| formula | symmetry | system | method | remark | result |
|---|---|---|---|---|---|
| hafnium ditelluride (HfTe2) | P-3m1 | biaxially strained by +2% in the (0001) plane | PBE+rVV10L | - | density of states within about 0.2 eV of the Fermi level 0.244 states/eV per atom; mean Fermi velocity 4.053 10⁵ m/s; energy relative to the unstrained cell 5.579 meV/atom; mean in-plane stress, positive in tension 1.507 GPa |
| C2HfSiV2 | P3m1 | - | LAK | - | density of states within about 0.2 eV of the Fermi level 0.547 states/eV per atom |
| SnTi3 | Pm-3m | -0.75% strain applied along the [001] axis | DFT (PBE) | - | density of states within about 0.2 eV of the Fermi level 1.424 states/eV per atom; mean Fermi velocity 1.829 10⁵ m/s; energy relative to the unstrained cell 0.131 meV/atom; uniaxial stress, positive in tension -0.215 GPa |
| PdTiZn2 | Fm-3m | +1.6% strain applied along the [110] axis | revPBE | - | density of states within about 0.2 eV of the Fermi level 0.506 states/eV per atom; mean Fermi velocity 3.101 10⁵ m/s |
| LiNbS3 | R-3c | - | DFT (PBE) | doubtful | density of states within about 0.2 eV of the Fermi level 0.096 states/eV per atom |
| CuO2Ti | R-3m | biaxially strained by +3% in the (0001) plane | DFT (PBEsol) | - | density of states within about 0.2 eV of the Fermi level 0.714 states/eV per atom; mean Fermi velocity 2.340 10⁵ m/s; energy relative to the unstrained cell 13.88 meV/atom; mean in-plane stress, positive in tension 6.267 GPa |
| ZrTiN2 | P4/mmm | - | r2SCAN meta-GGA | - | density of states within about 0.2 eV of the Fermi level 0.423 states/eV per atom; mean Fermi velocity 7.201 10⁵ m/s |
| AgTi2 | I4/mmm | pressurized to 1.5 GPa | SCAN | - | density of states within about 0.2 eV of the Fermi level 0.627 states/eV per atom; mean Fermi velocity 3.621 10⁵ m/s |
| CuAl2-type dimolybdenum boride | - | biaxially strained by +1% in the (001) plane | DFT (PBEsol) | - | density of states within about 0.2 eV of the Fermi level 0.729 states/eV per atom; energy relative to the unstrained cell 3.733 meV/atom; mean in-plane stress, positive in tension 5.135 GPa |
| CoSb2Te4 | - | sheet | DFT (PBEsol) | doubtful | density of states within about 0.2 eV of the Fermi level 0.496 states/eV per atom |
| beta-brass (CuZn) | - | - | DFT (PBE) | - | density of states within about 0.2 eV of the Fermi level 0.252 states/eV per atom; mean Fermi velocity 13.40 10⁵ m/s; Drude plasma energy (mean over directions) 9.580 eV; resistivity times mean free path, ρλ (mean over directions) 7.239 10⁻¹⁶ Ω m² |
| CHfN4Ti4 | R3m | - | DFT-LDA | - | density of states within about 0.2 eV of the Fermi level 0.357 states/eV per atom |
| AgGaSeTe | Cm | - | rev-vdW-DF2 | - | density of states within about 0.2 eV of the Fermi level 0.441 states/eV per atom; mean Fermi velocity 6.331 10⁵ m/s |
| CrB-type calcium monosilicide | - | pressurized to 4 GPa | DFT (PBE) | - | density of states within about 0.2 eV of the Fermi level 0.445 states/eV per atom |
| AuNiSc2V2 | P4/mmm | - | DFT (PBE) | - | density of states within about 0.2 eV of the Fermi level 1.024 states/eV per atom |
| BaNbO3 | Pm-3m | pressurized to 20 GPa | r2SCAN meta-GGA | - | density of states within about 0.2 eV of the Fermi level 0.218 states/eV per atom |